Simulation summary

Q: What does HSE06 (relaxed in HSE06) give for low-density amorphous InGaZnO$_{4}$ (mass density 4.75 g/cm³) containing an O_i defect (at a site where it rests at charge 0 as a peroxide ion, with O bonded to Zn at 1.96 Å, Ga at 2.13 Å, and O bonded to Zn at 2.02 Å, In at 2.16 Å) (remark: a learned potential made the glass; not checked against measurements, and a related check on crystals missed; one site in one model)?
A: The transition level below conduction band (0/-1) is 1.08 eV, the transition level below conduction band (-1/-2) is 0.86 eV, the transition level above valence band (0/-2) is 1.75 eV, the transition level above valence band (0/-1) is 1.64 eV and the transition level above valence band (-1/-2) is 1.86 eV.